{"compound": "Cd5Te4Se", "space_group": "P3m1", "system": "holes", "method": "r2SCAN + SOC", "remark": "The undoped crystal's own electrons and holes change the coefficient by 10 μV/K or more up to 10¹⁹ per cm³ at 900 K, and the second set's often at heavier doping and lower temperature too. Those values hang on the gap, and on giving electrons and holes the same relaxation time. r2SCAN usually makes a gap too narrow. HSE06 gives these bands a gap of 0.89 eV", "600 K Seebeck coefficient when doped to 1e+18 carriers per cubic centimeter [uV/K]": 453, "600 K Seebeck coefficient when doped to 1e+19 carriers per cubic centimeter [uV/K]": 274, "600 K Seebeck coefficient when doped to 1e+20 carriers per cubic centimeter [uV/K]": 147, "600 K Seebeck coefficient when doped to 1e+21 carriers per cubic centimeter [uV/K]": 59}
{"compound": "Sr3Ga3Ge2TaO14", "space_group": "P321, #150", "system": "hole transport", "method": "HSE06 + SOC", "600 K Seebeck coefficient when doped to 1e+18 carriers per cubic centimeter [uV/K]": 794, "600 K Seebeck coefficient when doped to 1e+19 carriers per cubic centimeter [uV/K]": 595, "600 K Seebeck coefficient when doped to 1e+20 carriers per cubic centimeter [uV/K]": 397, "600 K Seebeck coefficient when doped to 1e+21 carriers per cubic centimeter [uV/K]": 197}